Calculated properties

rhombohedral B2AsP in R3m, rhombohedral, carriers: holes, per-atom: 0.1; DFT (PBEsol); superconducting transition temperature at a doping of 0.1 holes per atom: 1.4 K; anisotropic Tc at a doping of 0.1 holes per atom: 1.3 K; e-ph coupling parameter with 0.1 electrons removed per atom: 0.38; ħω_log at a doping level of 0.1 holes per atom: 47.9 meV
monoclinic RuAsSe in Pc, monoclinic, carriers: holes, per-atom: 0.1; DFT (PBEsol); superconducting transition temperature at a doping of 0.1 holes per atom: 7.2 K; anisotropic Tc at a doping of 0.1 holes per atom: 7.8 K; e-ph coupling parameter with 0.1 electrons removed per atom: 0.71; ħω_log at a doping level of 0.1 holes per atom: 18.0 meV
rhombohedral NaMo3Tc3Te3Se3S2 in R3, rhombohedral, carriers: holes, per-atom: 0.1; DFT (PBEsol); superconducting transition temperature at a doping of 0.1 holes per atom: 33.2 K; anisotropic Tc at a doping of 0.1 holes per atom: 31.4 K; e-ph coupling parameter with 0.1 electrons removed per atom: 3.48; ħω_log at a doping level of 0.1 holes per atom: 9.9 meV
tetragonal AlSb in P-421m, tetragonal, carriers: holes, per-atom: 0.1; DFT (PBEsol); superconducting transition temperature at a doping of 0.1 holes per atom: 15.6 K; anisotropic Tc at a doping of 0.1 holes per atom: 15.6 K; e-ph coupling parameter with 0.1 electrons removed per atom: 1.80; ħω_log at a doping level of 0.1 holes per atom: 7.9 meV
zincblende BP, carriers: holes, per-atom: 0.1; DFT (PBEsol); superconducting transition temperature at a doping of 0.1 holes per atom: 1.8 K; anisotropic Tc at a doping of 0.1 holes per atom: 1.7 K; e-ph coupling parameter with 0.1 electrons removed per atom: 0.38; ħω_log at a doping level of 0.1 holes per atom: 58.1 meV